Q: What does DFT (r2SCAN) give for FrAgO$_2$ (Cmcm)?
A: The density is 5.923 g/cm³, the mean distance to the nearest neighbour is 2.255 Å, the lattice constant a is 5.331 Å, the lattice constant b is 12.78 Å, the lattice constant c is 5.973 Å and the mean distance from Ag to its 4 nearest neighbours is 2.003 Å.

Q: What does PBEsol+D3(BJ) give for Li2GaBS4 (I-4)?
A: The theoretical smallest direct gap is 2.753 eV.

Task: estimate the HISS+SOC result for cubic strontium chloride (uniaxially strained by -1.6% along [110]).
Answer: theoretical smallest direct gap 7.434 eV
As measured, unstrained SrCl2 (Fm-3m) has a band gap of 7.5 eV.

Task: estimate the optB88-vdW result for Ga$_2$PN (P4/mmm).
Answer: density of states within about 0.4 eV of the Fermi level 0.430 states/eV per atom

Task: estimate the PBEsol+D3 result for CuAgO (Cmcm) (remark: doubtful: it includes the strain energy of another functional's geometry).
Answer: energy of mixing from Cu2O and Ag2O in the Cmcm structure -166.2 meV/atom

Q: What does MACE-MPA-0+D3(BJ) (machine-learned potential) give for MgCd3O4 (P-43m)?
A: The lowest optical phonon at the zone centre (negative if imaginary) is 73.06 cm⁻¹.

Task: estimate the DFT (r2SCAN) result for Mg$_2$NbO$_3$ (C2/m).
Answer: transverse speed of sound in a polycrystal 4.976 km/s and elastic Debye temperature 769.3 K

Q: What does DFT (r2SCAN) give for CsRb$_2$ReO$_4$ (I$\bar{4}$) ((001) plane strained biaxially by +2.4%)?
A: The energy relative to the unstrained cell is 4.058 meV/atom and the mean in-plane stress, positive in tension is 1.218 GPa.

Task: estimate the DFT-LDA result for WAl (P4/nmm) (at the lattice parameters of WSi).
Answer: lowest optical phonon at the zone centre (negative if imaginary) 181.0 cm⁻¹

Task: estimate the DFT (PBEsol) result for CsNbO$_3$ (cesium niobate) (P4mm).
Answer: elastic constant C33 58.70 GPa, elastic constant C44 26.81 GPa, Poisson's ratio (Hill average) 0.304, longitudinal speed of sound in a polycrystal 4.630 km/s, transverse speed of sound in a polycrystal 2.459 km/s and elastic Debye temperature 314.2 K

Q: What does DFT (r2SCAN) give for Sc$_2$TiGeC (P4/mmm)?
A: The formation energy is -0.79 eV per atom.

Q: What does SevenNet-0 (machine-learned potential) give for La$_2$C (P4/mmm)?
A: The volume is 26.1 Å³ per atom.

Task: estimate the DFT (PBEsol) result for HfVB$_4$ (Pmma) (superlattice period 2 + 2).
Answer: formation energy -0.86 eV per atom

Task: estimate the PET-OMat-S (machine-learned potential) result for MnCr$_2$Se$_4$ (P$\bar{1}$) (biaxially strained by -3% in the (001) plane, cell otherwise fixed) (remark: doubtful).
Answer: highest zone-centre vibration of the computed cell 269.8 cm⁻¹, energy relative to the unstrained cell 14.55 meV/atom and mean in-plane stress, positive in tension -3.821 GPa

Task: estimate the DFT (r2SCAN) result for InAl4P3Sb2 (R3m).
Answer: volume 24.9 Å³ per atom

Task: estimate the BLYP result for MgWS$_4$ (P2/c) (biaxially strained by -4.5% in the (100) plane, cell otherwise fixed).
Answer: energy relative to the unstrained cell 42.98 meV/atom and mean in-plane stress, positive in tension -7.762 GPa

Q: What does DFT (PBEsol) give for CsClF$_6$ (R$\bar{3}$) ((0001) plane strained biaxially by -0.8%)?
A: The static dielectric constant is 8.9.

Task: estimate the r²SCAN+rVV10 result for Ti$_2$ZnGe (P4/mmm).
Answer: theoretical band gap 0.00 eV

Q: What does r²SCAN+D3(BJ) give for Hf$_2$GeS$_4$Se$_2$ (Cm) (uniaxially strained by -0.5% along [010])?
A: The lattice constant a is 6.400 Å, the lattice constant b is 10.77 Å, the lattice constant c is 6.072 Å, the density is 5.682 g/cm³, the mean distance to the nearest neighbour is 2.406 Å and the shortest distance from S to its first shell of neighbours is 2.271 Å.

Q: What does DFT (PBEsol) give for Rb$_3$KSe$_2$ (P$\bar{4}$m2)?
A: The lowest optical phonon at the zone centre (negative if imaginary) is 52.00 cm⁻¹, the mean electronic relative permittivity is 3.401 and the long-wavelength refractive index (mean over directions) is 1.844.

Task: estimate the DFT (PBEsol) result for Mo$_3$PtSe$_8$ (R$\bar{3}$).
Answer: volume 19.1 Å³ per atom

Task: estimate the DFT (r2SCAN) result for Zn$_3$Al (I4/mmm) (remark: without LO-TO splitting).
Answer: highest zone-center phonon 243 cm⁻¹

Q: What does PBEsol0 give for NaGdSe$_2$ (R$\bar{3}$m)?
A: The magnetic moment is 1.75 μB per atom.

Q: What does DFT (r2SCAN) give for Ba$_2$CaSe$_3$ (P$\bar{3}$m1)?
A: The volume is 33.0 Å³ per atom.

Q: What does TM give for Al$_2$BiSbTe$_4$ (P2/m) (at a pressure of 1 GPa)?
A: The theoretical band gap is 0.00 eV.

Q: What does PET-OMAD-S (machine-learned potential) give for B$_2$NP (P3m1) ((10$\bar{1}$0) plane strained biaxially by +2%)?
A: The energy relative to the unstrained cell is 11.75 meV/atom and the mean in-plane stress, positive in tension is 10.36 GPa.

Task: estimate the DFT (PBEsol) result for K2NaH2F (Cm).
Answer: lowest optical phonon at the zone centre (negative if imaginary) 62.29 cm⁻¹, mean electronic relative permittivity 2.636 and long-wavelength refractive index (mean over directions) 1.624

Q: What does DFT-LDA give for CaAg2SeTe (P3m1) (remark: doubtful: it includes the strain energy of another functional's geometry)?
A: The formation energy is -0.70 eV per atom.

Task: estimate the DFT (r2SCAN) result for Nb$_2$MoPt (Immm).
Answer: theoretical band gap 0.00 eV

Q: What does MACE-MPA-0+D3(BJ) (machine-learned potential) give for KGaO$_2$ (potassium metagallate) (Pna2$_1$)?
A: The bulk modulus is 62 GPa.

Q: What does PET-OMat-S (machine-learned potential) give for Ag$_2$LaInSi (I4mm)?
A: The formation energy is -0.37 eV per atom.

Task: estimate the HISS+SOC result for La$_2$AsBi (R$\bar{3}$m).
Answer: volume 32.8 Å³ per atom